Computed values

Al7As3P4 in R3m by DFT (PBEsol) -> calculated lowest direct bandgap 2.021 eV
GeP4S7 in P-3m1 by DFT-LDA -> calculated lowest direct bandgap 0.434 eV